Computed values

Compound & System & Functional & Remark & Result \\
\hline
free-standing (011) slab of antipolar orthorhombic (Pbca) Hf$_{0.5}$Zr$_{0.5}$O$_{2}$ with 7 cation layers & indices in the a, b, c = 10.0, 5.2, 5.1 Å setting, Hf/Zr alternating plane by plane, adsorbate-free & r²SCAN+rVV10 & not checked against measurements; the k-mesh can miss a band edge & IP (surface with the higher vacuum level) 6.68 eV; surface ionization potential on the side where the vacuum level lies lower 6.65 eV; E$_{EA}$ on the high-vacuum-level side of the film 2.42 eV; electron affinity (E$_{vac}$ − E$_{C}$), lower-E$_{vac}$ surface 2.38 eV; computed E$_{g}$ (counting any surface states) 4.26 eV \\
free-standing (100) slab of monoclinic (P21/c) ZrO$_{2}$ with 7 cation layers & pristine surface & one-shot HSE06 on r²SCAN+rVV10 orbitals and geometries & this method missed its lab check; the k-mesh can miss a band edge & ionisation potential from the bulk valence band maximum at the higher-vacuum-level face 8.51 eV; ionisation energy I from bulk E$_{v}$ at the face with lower E$_{vac}$ 8.23 eV \\
free-standing (001) slab of monoclinic (P21/c) HfO$_{2}$ with 6 cation layers & 1 O_ads (peroxide)/26 Å² on each face & r²SCAN+rVV10 & the same calculation in HSE06 missed its lab check; the k-mesh can miss a band edge & IP (bulk VBM, average of both sides) 7.91 eV \\